Zr$_{5}$Zn (P4/mmm) / HSE06 / bulk modulus K: 94 GPa